{"formula": "tetragonal HfSiO4", "sg": "No. 141", "case": "V_Si-P_Si complex, C1-symmetric defect with net charge 0", "xc": "DFT (r2SCAN)", "average P–O bond length over 4 bonds to the defect P [Å]": 1.539, "length of the defect's O-O bond [Å]": 1.325, "total magnetic moment (spin contribution) [μB]": 1}
{"formula": "zircon-type ZrSiO4", "case": "V_Si-P_Si complex, Cs geometry, charge q = -3", "xc": "PBEsol at r2SCAN's lattice", "average P–O bond length over 4 bonds to the defect P [Å]": 1.546}